Within a collision-limit estimate on ωB97M(2)//PBE0-D3(BJ), the gas-phase reaction InBr3 → InBr2 + Br (remark: not checked against measurements) is found to have a log10 of an upper bound on the high-pressure rate constant in s⁻¹ at 200 °C of -17.0, a log10 of an upper bound on the high-pressure rate constant in s⁻¹ at 300 °C of -11.0 and a log10 of an upper bound on the high-pressure rate constant in s⁻¹ at 400 °C of -6.8.
the gas-phase reaction In(NMe2)(OH)2 → In(NMe2)(OH) + OH was studied in a collision-limit estimate on ωB97M(2)//PBE0-D3(BJ) (remark: not checked against measurements), where its log10 of an upper bound on the high-pressure rate constant in s⁻¹ at 200 °C equals -21.4, its log10 of an upper bound on the high-pressure rate constant in s⁻¹ at 300 °C equals -14.4 and its log10 of an upper bound on the high-pressure rate constant in s⁻¹ at 400 °C equals -9.6.